Simulation summary

According to PET-MAD-S 1.6 (machine-learned potential), Zn4CdS3Se2 in No. 160 has an elastic stiffness c44 of 22.04 GPa, a ν_VRH of 0.320, a longitudinal wave speed cL in a polycrystal of 4.600 km/s, a transverse wave speed cT in a polycrystalline solid of 2.366 km/s and a Debye characteristic temperature from elastic data of 281.7 K.
According to DFT (LDA), Rb3Cl2I in No. 187 has a hole effective mass (harmonic mean over directions) of 1.196 m₀, a Hill shear modulus of 7.54 GPa, a VRH Young's modulus of 19.92 GPa, an elastic stiffness c11 of 23.46 GPa and an elastic stiffness c12 of 15.16 GPa.
According to PBE+U, ZnNi3Rb4F12 in No. 229 has a formation energy from the elements of -2.68 eV atom⁻¹.
According to DFT-PBEsol, Ga2InScO6 in No. 146 (+1.5% [1-100]/[11-20] shear strain) has a mean nearest-neighbour distance of 1.968 Å, a distance from indium to the closest atom in its first coordination shell of 2.107 Å and a largest In–ligand distance in the first coordination shell of 2.258 Å.
At the DFT-PBEsol level, PbZnNi2 in No. 225 (at the lattice parameters of Ni2ZnGe) shows a total magnetic moment per atom of 0.00 μ_B/atom.
According to PBE+D3, Mg4CaO5 in Immm has a computed electronic band gap of 4.18 eV.
At the GFN1-xTB (tight binding) level, SnSi7 in No. 146 shows a cell volume per atom of 20.5 Å3/atom.
According to PET-OMat-S (machine-learned potential), lead zirconium oxide in No. 38 (-2% [010] uniaxial strain) has a strain energy Es of 3.071 meV atom⁻¹ and a tension-positive uniaxial stress of -3.266 GPa.
At the PBEsol+D3(BJ) level, In3NPAs in No. 44 shows a bulk modulus B0 of 81 GPa.
At the PET-OMat-S (machine-learned potential) level, TaNbCSi in R3m shows a bulk modulus B0 of 186 GPa.
At the DFT-PBE level, AgNaClBr in No. 160 shows a bulk modulus B0 of 28 GPa.
According to GFN1-xTB (tight binding), 4H-SiC in P63mc (-1.5% biaxial strain in the (0001) plane) has a strain energy Es of 8.017 meV atom⁻¹ and a mean in-plane stress (negative in compression) of -7.747 GPa.